Simulation summary

r2SCAN+rVV10 run on Y₂Si₂O₇ (110) (thortveitite type) covered by Cr (110) finished: metal–substrate distance = 1.89 Å
r2SCAN+rVV10 run on LiGaO₂ (100) (β-NaFeO2 type) covered by Zn (0001) finished: metal–substrate distance = 2.19 Å
r2SCAN+rVV10 run on Ta₂C (011̄1) (anti-CdI2 type) covered by Pt₃Sn (111) finished: metal–substrate distance = 2.12 Å
r2SCAN+rVV10 run on V(110) on Y2SiO5(001) (X2 oxyorthosilicate structure) finished: metal–substrate distance = 1.45 Å
r2SCAN+rVV10 run on Zr(0001) on CaWO4(001) (scheelite structure) finished: metal–substrate distance = 1.37 Å
r2SCAN+rVV10 run on Al₂O₃ (100) (β-gallia structure) covered by Ru (0001) finished: metal–substrate distance = 2.43 Å
r2SCAN+rVV10 run on Al(001) on YAlO3(001) (orthorhombic perovskite structure) finished: metal–substrate distance = 1.87 Å
r2SCAN+rVV10 run on Ni(111) on InTaO4(010) (wolframite structure) finished: metal–substrate distance = 1.82 Å